Calculated properties

Formula; Case; Theory; Remark; Result
NF3 on alpha-cristobalite SiO2(101) bearing 4.9 surface Si-CH3 groups per nm²; intact molecule, surface coverage 0.61 nm^-2; HSE06-D3//r2SCAN+rVV10; "not checked against measurements; at best metastable, as a reacted form is lower in r2SCAN+rVV10"; adsorption energy (negative if bound) -0.11 eV
HfCp2Cl2 adsorbed on Si(100)-(2×1), with one OH and one H on each dimer, and every OH on the same side of the row; intact molecule, surface coverage 0.85 nm^-2; ωB97M-V//r2SCAN+rVV10; not checked against measurements; adsorption energy (negative if bound) -0.96 eV
TiBr4 precursor or reactant on a fluorinated α-Al2O3(0001) surface with 15.3 bridging fluorine atoms per nm²; intact molecule, surface coverage 0.73 nm^-2; HSE06-D3//r2SCAN+rVV10; not checked against measurements; adsorption energy (negative if bound) -0.62 eV
PH3 adsorbate on a bare m-HfO2(001) slab; intact molecule, surface coverage 0.95 nm^-2; RPBE-D3//r2SCAN+rVV10; "not checked against measurements; the surface is metastable, as it has a lower form"; adsorption energy (negative if bound) -0.73 eV
NO on amorphous Si3N4 bearing NH2 and NH at 4.3 and 4.3 per nm², respectively; intact molecule, surface coverage 0.86 nm^-2; ωB97M-V//r2SCAN+rVV10; "not checked against measurements; one small patch, and a learned potential made the glass; the surface is metastable, as it has a lower form"; adsorption energy (negative if bound) -0.18 eV
CHCCCH adsorbed on Mo(321); -; r2SCAN+rVV10//rev-vdW-DF2; the same calculation in rev-vdW-DF2 missed its lab check; "adsorption energy E_ads (negative = bound) -6.17 eV; E_form using CH4 gas and H2 gas as references 3.56 eV"